First-principles data

Cu3Au-type Pd3Sn, (111) face, 6.9 Å thick film; HSE06; computed band gap: 0.00 eV
WMoS2Te2 [Cm]; HSE06@PBE; computed band gap: 1.30 eV